DFT results

Q: What does r²SCAN+rVV10 give for an α-In2Se3-type AlGaTe3 monolayer ordered Te-Al-Te-Ga-Te upward (relaxed from a polar start, fourfold metal below and sixfold above) (remark: not checked against measurements; the polar form is unstable; another form is lower than the polar one)?
A: The shortest Al-Te bond distance (Al coordination number 4) is 2.54 Å, the longest Al–Te contact around Al in 4-fold coordination is 2.67 Å, the shortest Ga-Te bond distance (Ga coordination number 6) is 2.73 Å and the longest Ga–Te contact around Ga in 6-fold coordination is 2.94 Å.